Calculated properties

Q: What does HSE give for Be4SiC3N8 in C2?
A: The density is 3.334 g/cm³, the mean distance to the nearest neighbour is 1.542 Å, the lattice constant a is 5.397 Å, the lattice constant b is 7.244 Å, the lattice constant c is 5.407 Å and the β of the conventional cell is 90.13 °.